When Si substituting for Ga (site 1 of 2) in InGa2As3 (P21) (1 in 8) is calculated with PBEsol+D3(BJ) (remark: doubtful: it includes the strain energy of another functional's geometry), the energy of substitution is 1.09 eV.